At the ωB97M-V//ωB97X-D3(BJ) level, the gas-phase dissociation InMe(NMe2)⁺ → InMe⁺ + NMe2 (remark: not checked against measurements) shows an E_diss at 0 K of 2.33 eV.
According to CCSD(T)//ωB97X-D3(BJ), the gas-phase dissociative ionization e⁻ + BH2Br → BH2 + Br⁺ + 2 e⁻ (remark: not checked against measurements) has a 0 K thermochemical threshold energy of 16.19 eV.
According to PBE0-D3(BJ) on r2SCAN+rVV10 geometries, one H2O molecule in amorphous SiO_x (x = 1.5) in a supercell of composition Si44O66 (in the ring of 7 Si and 5 O forming one cell's limiting constriction, whose centre lies 2.29 Å from the nearest atom of the undistorted network, shortest contact 1.67 Å for H···O) (remark: not checked against measurements; the glass is a bond-switching model) has a permeation activation energy E_P (maximum along the most favorable pathway through the glass, measured from the free gas) of 0.32 eV and an E_a for diffusion (highest transition state on the easiest route through the glass vs. the most stable site) of 0.91 eV.
At the rev-vdW-DF2 level, cyclo[SiSiSi] adsorbed on Ru(0001) (remark: this method missed its lab check; an adsorbate's atoms are at most weakly bonded to each other) shows a formation energy with SiH4(g) and H2(g) as reference states of -3.75 eV.
According to PBE0-D3(BJ)//ωB97X-D3(BJ), the gas-phase dissociative ionization e⁻ + ReO(OMe) → ReO⁺ + OCH3 + 2 e⁻ (remark: not checked against measurements; a ground state's spin is unsure) has a 0 K thermochemical threshold energy of 12.90 eV.
At the PBE0-D3(BJ) level, the gas-phase reaction Co(dmp)3 → Co(dmp)2 + dmp (dmp: 3-dimethylaminopropyl) (remark: a ground state's spin is unsure) shows a Co-C bond length to the leaving ligand in the reactant of 1.926 Å, a Co-N bond length to the leaving ligand in the reactant of 2.489 Å, a Wiberg-Mayer bond order to the leaving group (total) of 0.88, a Bader charge of the leaving ligand in the reactant of -0.28 e and a bond snapping energy (electronic, unrelaxed fragments) of 288 kJ/mol.
According to LAK on r2SCAN geometries, a Ga atom (bonded to 4 O; 2.80 Å from the defect) at interstitial H (charge -1; as a hydroxyl; nearest metals Ga at 2.4 Å, Ga at 2.5 Å, In at 2.7 Å, Ga at 2.8 Å and In at 3.0 Å) in amorphous oxide of In and Ga in the atomic ratio 3:1 (remark: such values missed their lab check; a learned potential made the glass; it may ionize in a larger cell; metals trap two of the electrons, and in HSE06 such forms are almost never as stable as charge +1; includes a lasting rearrangement of the glass) has a ⁷¹Ga quadrupole coupling constant (C_Q) of 19.9 MHz.
At the rev-vdW-DF2//r2SCAN+rVV10 level, the reaction MoF6 → MoF5* + F* at a full inhibitor layer of acetic acid (bound by AcOH + OH* → C2H3O2* + H2O; 3.4 per nm²), less one molecule per cell, on amorphous SiO2 with 4.1 OH per nm² (1.45 nm² cell) (remark: not checked against measurements; one patch of a glass that a learned potential made; the slab has a lower form) shows an energy change of reaction from isolated reactants to adsorbed products of 0.09 eV.
According to HSE06-D3(BJ)//r2SCAN+rVV10 with a ωB97M-V cluster correction, the reaction Si-H* + RuO4 → Si-(RuO4·H)* on fully H-covered 4H-SiC(0001) with one adatom on each top Si site (0.98 nm² supercell) (remark: r2SCAN+rVV10 missed its lab check on barriers; on the hexagonally stacked one of this polytype's two terraces) has a transition-state energy relative to the separated reactants of 0.23 eV.
According to HSE06 ΔSCF on r2SCAN+rVV10 geometries, a Cl atom (bonded to Zr of the surface; accepting an H bond from O) of reacted SiHCl3 (split into Cl2HSi (on O and Zr) and Cl (on Zr)) on hydroxylated monoclinic ZrO2(-111), with 4.5 bridging OH per nm² (coverage 0.75 per nm²) (remark: not checked against measurements; other products may be lower) has a ΔE_B(Cl 2p3/2) relative to Si-bonded Cl in SiHCl3 gas of -3.50 eV.
At the HSE level, an interstitial fluorine atom next to an interstitial oxygen atom in diamond cubic silicon (space group Fd-3m, no. 227) (lowest-energy configuration for each charge state) shows a change in charged-state formation energy at E_F = VBM, q = -1, hydrostatic ΔV/V = -1.5% of 132 meV, a change in charged-state formation energy at E_F = VBM, q = -1, hydrostatic ΔV/V = +1.5% of -129 meV, a change in defect formation energy at -2% biaxial strain in the (001) plane, most favorable orientation, charge state -1, Fermi level at the VBM of 124 meV, a change in defect formation energy at +2% biaxial strain in the (001) plane, most favorable orientation, charge state -1, Fermi level at the VBM of -386 meV, a change in defect formation energy at -1% strain under uniaxial stress along [110] for charge state -1, most favorable orientation, Fermi level at the VBM of -81 meV and a change in defect formation energy at +1% strain under uniaxial stress along [110] for charge state -1, most favorable orientation, Fermi level at the VBM of -149 meV.
At the r²SCAN level, an O atom (bonded to 2 In and 2 Zn; 2.64 Å from the defect) at an O vacancy holding one H (charge +1; as H on metal; the missing O was bonded to 2 In and 1 Zn; nearest metals In at 2.0 Å, Zn at 2.1 Å, In at 2.1 Å, Ga at 3.5 Å and In at 3.5 Å) in amorphous In-Ga-Zn oxide (In:Ga:Zn = 4:2:3) (remark: not checked against measurements; a learned potential made the glass; without the cell's charged background, about 0.2 eV higher per unit of positive charge; with the core hole its sign may differ) shows an initial-state O 1s core-level shift (CLS) from the mean O binding energy in the defect-free film of 0.51 eV and an initial-state O 1s core-level binding energy shift relative to the same atom in the defect-free structure of 0.35 eV.
At the RPBE ΔSCF on r2SCAN+rVV10 geometries level, an Al atom (bonded to 3 C) of gaseous tris(tert-butyl)aluminium (Al(tBu)3) (isolated molecule) (remark: its lab check passed, but lacked some of these elements) shows a shift in Al 2p3/2 core ionisation energy relative to aluminum attached to 3 Cl in AlCl3 gas of -3.74 eV.
At the r2SCAN+rVV10 level, the reaction 1/2 I2(g) → I(surface) on I-covered Ir(111) at a coverage of 3.9 I atoms/nm², starting from the clean surface (0.76 nm² surface cell) (remark: this method missed its lab check) shows an avg. reaction energy, zero to current coverage of -2.17 eV and a mean differential reaction energy over the coverage step from 1.3 per nm² to this coverage of -2.12 eV.
According to HSE06 on r2SCAN geometries, Sb-substituted 3C-SiC (F-43m) at a doping level of 1.5×10²¹ atoms/cm³ (3.12% of C lattice positions) (neutral dopants arranged periodically, fixed undoped r2SCAN cell, without spin-orbit interaction) (remark: not checked against measurements) has a ΔE on doping of the lowest split VBM level of -0.482 eV, a spectral weight (SW) of the lowest of the levels split from the top of the valence band of 45 %, an energy of the second-lowest VBM-derived level in the doped crystal relative to the undoped VBM of 0.434 eV and a spectral weight of the second-lowest sublevel of the split valence band edge of 52 %.
At the HSE level, a nitrogen substitutional on oxygen next to an oxygen vacancy defect in B4 zinc oxide (charge +2, spin 1/2, about Cs symmetry, nucleus: O with 4 Zn at 1.89 to 2.00 Å, 3.2 Å from the atom with the most spin, mean of 2 alike) shows a ¹⁷O isotropic hyperfine coupling constant of -1.16 MHz, a ¹⁷O anisotropic HFCC A_aniso (A∥ = A_iso + 2A_aniso) of -1.62 MHz, a ¹⁷O nuclear quadrupole coupling e²Qq/h of -1.12 MHz, an EFG asymmetry (V_xx − V_yy)/V_zz of 0.44, a Voronoi spin population of the atom of 0.007 electrons and a N_p↑ − N_p↓ in the atom's PAW sphere of 0.006 electrons.
According to LAK on r2SCAN geometries, a Zn atom (bonded to 3 O; 2.95 Å from the defect) at interstitial H (charge -1; as a hydroxyl; nearest metals Ga at 2.4 Å, Zn at 2.4 Å, Ga at 2.6 Å, In at 2.8 Å and Zn at 2.9 Å) in a-InGaZnO (In:Ga:Zn = 2:2:1) (remark: such values missed their lab check; a learned potential made the glass; it may ionize in a larger cell; metals trap two of the electrons, and in HSE06 such forms are almost never as stable as charge +1) has a ⁶⁷Zn quadrupolar coupling constant C_Q of 47.9 MHz.
According to BEEF-vdW on rescaled rev-vdW-DF2 geometries, B incorporated interstitially just under the mixed Co–Si termination of CoSi(100) (most stable subsurface site within 2.15 Å of the surface, 1.3 B per nm²) (remark: the same calculation in rev-vdW-DF2 missed its lab check on pure metals; a host atom moved far off its site; metastable, as a structure with a displaced host atom lies lower; reference state: run without spin, though it may be magnetic) has an energy relative to the B adatom of 0.32 eV.
According to PBEsol (partly with r2SCAN force constants) + T-matrix and Boltzmann transport, a germanium substitutional on indium in ZB indium phosphide (net charge +1 per defect, number density 1 x 10^20/cm^3, scattering by free charge carriers excluded) (remark: the same calculation in r2SCAN missed its lab check on dopants that give free carriers) has a lattice thermal conductivity κ_L at 300 K in the mass-only approximation for defect scattering of 38.7 W/(m K).
At the PBE0-D3(BJ)//ωB97X-D3(BJ) level, dissociative ionization of gas-phase PtBr2(CO) by electron impact to give PtBr(CO)⁺ + Br + 2e⁻ (remark: not checked against measurements) shows a 0 K thermochemical threshold energy of 11.84 eV.
At the RPBE//rev-vdW-DF2 level, adsorbed CH3CH(CH3)N on Cu(111) (remark: the same calculation in rev-vdW-DF2 missed its lab check) shows an E_f [CH4(g)/NH3(g)/H2(g) reference] of 3.78 eV.
According to r²SCAN, a Zn atom (bonded to 3 O; 3.62 Å from the defect) at an O vacancy holding one H (charge +1; as H on metal; the missing O was bonded to 3 In; nearest metals In at 2.0 Å, In at 2.2 Å, In at 2.3 Å, Ga at 3.2 Å and Zn at 3.6 Å) in low-density amorphous structure of InGaZnO4 at 4.75 grams per cubic centimetre (remark: not checked against measurements; a learned potential made the glass; without the cell's charged background, about 0.2 eV higher per unit of positive charge; with the core hole its sign may differ) has an initial-state Zn 1s core-level shift (CLS) from the mean Zn binding energy in the defect-free film of 0.72 eV and an initial-state Zn 1s core-level binding energy shift relative to the same atom in the defect-free structure of 0.13 eV.
At the r2SCAN + harmonic transition-state theory level, a Si dangling bond (backed by two Si and one Ge, a model of the Pb1 centre) near the interface of SiO2 on Si0.75Ge0.25(001) strained to Si (1.0 Å into the Si0.75Ge0.25 from interface 1, total charge 0, reaction: Si-H + H′2 → Si-H′ + HH′) (remark: one path at one site in one model; only H's modes are counted; no tunnelling; the same calculation in HSE06 missed its lab check) shows a H/D KIE for the forward step at 125 °C of 2.3, a H/D KIE for the forward step at 400 °C of 2.1, a ratio of reverse rate constants for H and D, k_r(H)/k_r(D), at 125 °C of 2.0 and a ratio of reverse rate constants for H and D, k_r(H)/k_r(D), at 400 °C of 2.0.
According to GGA-PBEsol, germanium-doped tetragonal-phase ZrO2 (P42/nmc), doping level 6.25% of cation sites (ε_xx = ε_yy = -1% referred to the polar phase's (111) plane, this phase's own lowest-energy orientation, one SQS realization, Zr30Ge2O64) (remark: not checked against measurements) has a calculated bandgap (counting any defect levels) of 4.13 eV.
At the ωB97M-V//ωB97X-D3(BJ) level, the gas-phase dissociation CH2(SiMe3)2⁺ → CH2SiMe3⁺ (rearranged) + SiMe3 (parent molecule: bis(trimethylsilyl)methane) (remark: not checked against measurements) shows an E_diss at 0 K of 1.65 eV.
According to scalar-relativistic Hartree-Fock, the P + V system (two neutral atoms in free space) (lowest state identified, atoms colliding head-on, vs. initial relative kinetic energy) (remark: not checked against measurements) has a r_min at 1 eV of 1.955 Å, a r_min at 3 eV of 1.773 Å, a r_min at 10 eV of 1.490 Å, a r_min at 30 eV of 1.203 Å, a r_min at 100 eV of 0.926 Å and a r_min at 300 eV of 0.692 Å.
At the RPBE ΔSCF on r2SCAN+rVV10 geometries level, an N atom (in C4H12N2Sn; bonded to 2 C and Sn, and to W of the surface) of reacted Sn(NMe2)4 (split into C4H12N2Sn (on W) and 2 × C2H6N (on W)) on bare W(110) (coverage 0.88 per nm²) (remark: not checked against measurements; other products may be lower) shows a N 1s core-electron binding energy shift (ΔCEBE) relative to N attached to 2 C and one Sn in gaseous TDMASn, corrected by adding the work function of the surface without adsorbates of -0.12 eV.
At the transition-state theory on r2SCAN-D4//PBE0-D3(BJ) with Lindemann falloff level, the gas-phase reaction Al(CH3CH(CH3)O)I2 → AlHI2 + CH3C(CH3)O (remark: the same calculation in ωB97M-V missed its lab check on main-group rates; the saddle lies below the separated products) shows a log10 of the pressure-dependent rate constant in s⁻¹ at 300 °C and 100 Pa of N2 of 2.1.
According to HSE, a lithium substitutional on gallium in beta-gallium oxide (space group C2/m, no. 12) (on Ga bonded to 4 O at 1.84 Å on average, magnetization 2 μB per cell at charge 0 and 1 μB per cell at charge -1) (remark: such values missed their lab check) has a full width at half maximum of the emission band at 0 K for electron capture at charge 0 of 0.49 eV.
According to r2SCAN+rVV10, a T-phase PtS2 homobilayer with parallel AA stacking (stacking sequence read from the bottom up, capital letters denote anions) (remark: not checked against measurements) has a valence band edge vs. the vacuum level above the top surface (at 0.25 of the way along Γ→K) of -6.048 eV, a proportion of the valence-band-edge state localised in layer 1 from the bottom of 50 %, a proportion of the valence-band-edge state localised in layer 2 from the bottom of 50 %, a vacuum-aligned CBM (top-side vacuum, 0.50 of the way from Γ to M) of -4.821 eV, a fraction of the CBM state localized on layer 1 from the bottom of 50 % and a fraction of the CBM state localized on layer 2 from the bottom of 50 %.
At the ωB97X-D3(BJ) level, the transition state of the gas-phase ligand exchange Co(CH2CHCH2)(CO)3 + Si2H6 → CoH(CO)3 + CH2CHCH2SiH2SiH3 (singlet path) (remark: a structure keeps a stray imaginary mode) shows a bond-forming Si···C distance of 2.09 Å and a Mayer bond order (MBO) of the Si–C bond being formed of 0.68.
At the r2SCAN+rVV10 level, Bi-substitutional O in freestanding ML BiOCl (remark: a further charge may be stable) shows a thermodynamically stable charge state with the Fermi level at mid-gap of -1 e.